Simulation summary

formula & symmetry & case & functional & remark & quadrupole coupling eQVzz/h of ⁶⁹Ga [MHz] & net spin on the atom (in its Voronoi cell) [electrons] \\
\hline
wurtzite gallium nitride & P6$_3$mc & substitutional Mn on the Ga site adjacent to substitutional Cd on the Ga site, charge 0, spin 3/2, about Cs symmetry, nucleus: Ga with 4 N at 1.94 to 1.95 Å, 3.22 Å from the atom with the most spin, mean of 2 alike & r²SCAN on HSE06 geometries & - & 4.08 & 0.015 \\
beta-gallium oxide & - & missing O atom adjacent to substitutional Li on the Ga site, charge -1, spin 1/2, on the O site with 3 Ga at a mean 1.91 Å and the Ga site with 6 O at a mean 2.00 Å, about C1 symmetry, nucleus: Ga with 3 O at 1.85 to 1.90 Å, with the most spin & r²SCAN on HSE06 geometries & this charge is never the stable one & -11.0 & 0.513 \\